Computed values

oxygen-vacancy–fluorine complex near the interface of an amorphous ZrO$_{2}$ film on amorphous Al$_{2}$O$_{3}$, at a depth of 5.2 Å in amorphous Al$_{2}$O$_{3}$ from interface 1 | HISS (remark: one site in one model; shallow levels aren't counted; a nearby site is lower; a lower state of another sort isn't counted) | thermodynamically stable charge state with E$_{F}$ at the valence band maximum of amorphous ZrO$_{2}$ 3 e | stable defect charge for the Fermi level at the bottom of the conduction band of amorphous ZrO$_{2}$ 1 e